gaseous SeH(CF3) was studied in PBE0-D3(BJ), where its dipole moment equals 1.39 D, its HOMO energy equals -7.67 eV, its computed HOMO-LUMO gap equals 6.76 eV, its zero-point energy equals 57.5 kJ/mol, its standard entropy at 298 K equals 320 J/(mol K) and its harmonic wavenumber of the strongest infrared band equals 1125 cm-1.
a neutral K atom interacting with a neutral Rb atom in vacuum (lowest electronic state found, positive if the Rb end is positive) was studied in scalar-relativistic r2SCAN, where its dipole moment (1.2 Å apart) equals 0.03 D, its dipole moment (1.3 Å apart) equals -0.70 D, its dipole moment (1.4 Å apart) equals -0.39 D, its dipole moment (1.5 Å apart) equals -0.08 D, its dipole moment (1.6 Å apart) equals 0.15 D and its dipole moment (1.8 Å apart) equals 0.44 D.
Within ωB97M-V without VV10//ωB97X-D3(BJ), gaseous MnO3 (name: manganese trioxide) is found to have a dipole moment of 0.00 D.
a neutral Zr atom interacting with a neutral Te atom in vacuum (lowest electronic state found, positive if the Te end is positive) was studied in scalar-relativistic r2SCAN, where its dipole moment (1.4 Å apart) equals 1.37 D, its dipole moment (1.5 Å apart) equals -0.15 D, its dipole moment (1.6 Å apart) equals -0.92 D, its dipole moment (1.8 Å apart) equals -2.74 D, its dipole moment (2 Å apart) equals -3.73 D and its dipole moment (2.2 Å apart) equals -4.48 D.
gaseous CH3N(CH3)SiH2SiHF2 was studied in ωB97X-D3(BJ), where its dipole moment equals 1.59 D.
gaseous RuO2Br (name: bromodioxoruthenium) was studied in ωB97M-V without VV10//ωB97X-D3(BJ), where its dipole moment equals 0.51 D.
gaseous ZrS2 (name: zirconium disulfide) was studied in ωB97M-V without VV10//ωB97X-D3(BJ), where its dipole moment equals 7.21 D.
an isolated pair of neutral Ga and Cd atoms (lowest electronic state found, positive if the Cd end is positive) was studied in scalar-relativistic r2SCAN, where its dipole moment (0.3 Å apart) equals -1.46 D, its dipole moment (0.35 Å apart) equals 0.06 D, its dipole moment (0.4 Å apart) equals -0.84 D, its dipole moment (0.45 Å apart) equals -0.15 D, its dipole moment (0.5 Å apart) equals -1.36 D and its dipole moment (0.6 Å apart) equals -1.84 D.
Within ωB97X-D3(BJ), gaseous RuH(CH3)(CO)3 is found to have a dipole moment of 1.12 D.
gaseous SiBr2Cl2 was studied in PBE0-D3(BJ), where its dipole moment equals 0.20 D, its HOMO energy equals -8.80 eV, its computed HOMO-LUMO gap equals 7.43 eV, its zero-point energy equals 16.5 kJ/mol and its standard entropy at 298 K equals 369 J/(mol K).
gaseous TiCl3(StBu) was studied in PBE0-D3(BJ), where its dipole moment equals 3.33 D, its HOMO energy equals -7.69 eV, its computed HOMO-LUMO gap equals 4.36 eV, its zero-point energy equals 336.6 kJ/mol, its standard entropy at 298 K equals 486 J/(mol K) and its harmonic wavenumber of the strongest infrared band equals 488 cm-1.
Within PBE0-D3(BJ), gaseous Cu(hfac)(PH3) (hfac: hexafluoroacetylacetonato) is found to have a dipole moment of 5.56 D, a HOMO energy of -6.98 eV, a computed HOMO-LUMO gap of 4.78 eV, a zero-point energy of 247.6 kJ/mol, a standard entropy at 298 K of 563 J/(mol K) and a harmonic wavenumber of the strongest infrared band of 1191 cm-1.
Within scalar-relativistic r2SCAN, a neutral Mg atom interacting with a neutral Zn atom in vacuum (lowest electronic state found, positive if the Zn end is positive) is found to have a dipole moment (3 Å apart) of -0.09 D.
Within scalar-relativistic r2SCAN, a neutral P atom interacting with a neutral Ir atom in vacuum (lowest electronic state found, positive if the Ir end is positive) is found to have a dipole moment (1.2 Å apart) of -1.80 D, a dipole moment (1.3 Å apart) of -1.07 D, a dipole moment (1.4 Å apart) of -0.66 D, a dipole moment (1.5 Å apart) of -0.42 D, a dipole moment (1.6 Å apart) of -0.27 D and a dipole moment (1.8 Å apart) of -0.07 D.
gaseous Co(C8H12)(C7H7O) (C8H12 has SMILES CC1=C(C)C(C)=C1C, C7H7O has SMILES CC([O-])=C1C=CC=C1) (from the crystal with space group P-1, 2 formula units per primitive cell) was studied in rev-vdW-DF2, where its dipole moment equals 4.16 D and its mean Co-C bond length equals 2.016 Å.
Within ωB97M-V without VV10//ωB97X-D3(BJ), gaseous HfCpBr2 (name: dibromo(cyclopentadienyl)hafnium) is found to have a dipole moment of 3.59 D.
gaseous As(vinyl)3 (name: trivinylarsine) was studied in ωB97M-V without VV10//ωB97X-D3(BJ), where its dipole moment equals 0.77 D.
Within rev-vdW-DF2, gaseous CuC5F3H9O5P, the monomer of Cu4(C3H9O3P)4(O2CCF3)4 (C3H9O3P has SMILES COP(OC)OC) (from the crystal with space group P-1, 2 formula units per primitive cell, an ordered model of a disordered crystal) is found to have a dipole moment of 9.30 D and a lowest harmonic wavenumber of 10 cm-1.
Within PBE0-D3(BJ), gaseous RhO2 is found to have a dipole moment of 0.88 D, a HOMO energy of -7.63 eV, a computed HOMO-LUMO gap of 3.08 eV, a zero-point energy of 13.0 kJ/mol and a standard entropy at 298 K of 270 J/(mol K).
gaseous RuF5 was studied in PBE0-D3(BJ), where its dipole moment equals 0.65 D, its HOMO energy equals -10.56 eV, its computed HOMO-LUMO gap equals 4.54 eV, its zero-point energy equals 30.4 kJ/mol, its standard entropy at 298 K equals 356 J/(mol K) and its harmonic wavenumber of the strongest infrared band equals 731 cm-1.
a neutral P atom interacting with a neutral Ni atom in vacuum (lowest electronic state found, positive if the Ni end is positive) was studied in scalar-relativistic r2SCAN, where its dipole moment (1.1 Å apart) equals 0.41 D, its dipole moment (1.2 Å apart) equals 0.87 D, its dipole moment (1.3 Å apart) equals 1.22 D, its dipole moment (1.4 Å apart) equals 1.06 D, its dipole moment (1.5 Å apart) equals 1.36 D and its dipole moment (1.6 Å apart) equals 1.62 D.
Within scalar-relativistic r2SCAN, a neutral F atom interacting with a neutral Lu atom in vacuum (lowest electronic state found, positive if the Lu end is positive) is found to have a dipole moment (1.1 Å apart) of -3.30 D, a dipole moment (1.2 Å apart) of -2.20 D, a dipole moment (1.3 Å apart) of -1.33 D, a dipole moment (1.4 Å apart) of -0.64 D, a dipole moment (1.5 Å apart) of -0.07 D and a dipole moment (1.6 Å apart) of 0.46 D.
Within ωB97M-V without VV10//ωB97X-D3(BJ), gaseous AgO (name: silver monoxide) is found to have a dipole moment of 5.47 D.
Within scalar-relativistic r2SCAN, a neutral Zr atom interacting with a neutral Sn atom in vacuum (lowest electronic state found, positive if the Sn end is positive) is found to have a dipole moment (0.7 Å apart) of -5.21 D, a dipole moment (0.8 Å apart) of -5.28 D, a dipole moment (0.9 Å apart) of -5.83 D, a dipole moment (1 Å apart) of -6.32 D, a dipole moment (1.1 Å apart) of -6.47 D and a dipole moment (1.2 Å apart) of -6.22 D.
gaseous SnMe3Cl was studied in PBE0-D3(BJ), where its dipole moment equals 3.38 D, its HOMO energy equals -7.90 eV, its computed HOMO-LUMO gap equals 7.35 eV, its zero-point energy equals 286.6 kJ/mol, its standard entropy at 298 K equals 405 J/(mol K) and its harmonic wavenumber of the strongest infrared band equals 792 cm-1.
gaseous Mo(C11H19N2)2(NtBu)2 (C11H19N2 has SMILES CC(C)(C)c1cc(C(C)(C)C)[n-]n1) (from the crystal with space group P21/c, 4 formula units per primitive cell) was studied in rev-vdW-DF2, where its dipole moment equals 1.37 D and its mean Mo-N bond length equals 2.048 Å.
Within ωB97M-V without VV10//ωB97X-D3(BJ), gaseous ZrClBr2 (name: dibromochlorozirconium) is found to have a dipole moment of 0.04 D.
Within scalar-relativistic r2SCAN, an isolated pair of neutral Be and Zr atoms (lowest electronic state found, positive if the Zr end is positive) is found to have a dipole moment (0.8 Å apart) of 3.58 D, a dipole moment (0.9 Å apart) of 3.98 D, a dipole moment (1 Å apart) of 4.23 D, a dipole moment (1.1 Å apart) of 4.34 D, a dipole moment (1.2 Å apart) of 4.31 D and a dipole moment (1.3 Å apart) of 4.14 D.
Within PBE0-D3(BJ), gaseous Ti(NMe2)4(thf) (thf: tetrahydrofuran) is found to have a dipole moment of 1.35 D, a HOMO energy of -5.78 eV, a computed HOMO-LUMO gap of 5.35 eV, a zero-point energy of 1166.7 kJ/mol, a standard entropy at 298 K of 741 J/(mol K) and a harmonic wavenumber of the strongest infrared band of 2966 cm-1.
gaseous AlH2(CH3) was studied in ωB97X-D3(BJ), where its dipole moment equals 0.82 D.
gaseous Ti(N(CH3)2)I3 was studied in ωB97X-D3(BJ), where its dipole moment equals 4.19 D.
gaseous SnMeEt (name: ethyl(methyl)tin) was studied in ωB97M-V without VV10//ωB97X-D3(BJ), where its dipole moment equals 0.37 D.